Calculated properties

crystal & space group & case & method & remark & result \\
\hline
m-HfO₂ & - & defect pair of a silicon-on-hafnium substitution and a native oxygen interstitial, charge +1, spin 1/2, about C1 symmetry, nucleus: Si with 6 O at 1.72 to 1.88 Å, part of the defect, 1.83 Å from the atom with the most spin & HSE & - & spin density integrated over the atom's Voronoi cell -0.007 electrons; atomic s spin population ρs (PAW sphere) -0.002 electrons; Np↑ − Np↓ in the atom's PAW sphere -0.004 electrons; integrated d spin density inside the atomic PAW sphere -0.002 electrons \\
HfSiO4 & I41/amd & interstitial H, charge 0, spin 1/2, about C2 symmetry, nucleus: Hf with 8 O at 2.11 to 2.26 Å, 4.14 Å from the atom with the most spin, mean of 2 alike & r²SCAN on HSE06 geometries & this charge is never the stable one & spin density integrated over the atom's Voronoi cell 0.008 electrons \\
diamond cubic Si & - & manganese on a lattice site, charge -2, spin 5/2, about Td symmetry, nucleus: Si with 3 Si at 2.33 Å and 1 Mn at 2.43 Å, 2.43 Å from the atom with the most spin, mean of 4 alike & HSE & - & spin density integrated over the atom's Voronoi cell 0.019 electrons; atomic s spin population ρs (PAW sphere) -0.010 electrons; Np↑ − Np↓ in the atom's PAW sphere -0.020 electrons; integrated d spin density inside the atomic PAW sphere 0.009 electrons \\
zinc-blende Si₀.₅Ge₀.₅ & F4̄3m, No. 216 & copper-on-silicon substitution, an ordered alloy, charge 0, spin 1/2, about Cs symmetry, nucleus: Si with 4 Ge at 2.40 to 2.41 Å, 2.4 Å from the atom with the most spin & DD-PBE0 on HSE06 geometries & not the lowest state that a search found; not HSE06's ground state; probably depends on the cell's size; a mean over unlike nuclei or directions; sensitive to the k-mesh & spin density integrated over the atom's Voronoi cell 0.034 electrons \\